Computed values

Calculations on K₂B₂ZrO₆ (R-3m, No. 166) with PBE yield a mean clamped-ion dielectric constant of 3.173, a direction-averaged n(0) of 1.781 and a linear birefringence (e-ray index minus o-ray index) of -0.205.